DFT results

[PBE+D3(BJ)] InSbTe3 [R3m], sheet, 2 layers: E_vac − E_F = 5.08 eV
[PBE+D3(BJ)] InAlPAs [R3m], (11-20) surface, 6.2 Å film: VBM depth below vacuum = 5.27 eV
[LDA] ordered Hf0.75Zr0.25N [No. 221]: DOS within ~0.4 eV of E_F = 0.295 states/eV per atom
[GGA-PBEsol] ordered HgTe0.25S0.75 [No. 215], neutral Te vacancy, 32 atoms per supercell, pure elements as reference: ΔE_f = 1.65 eV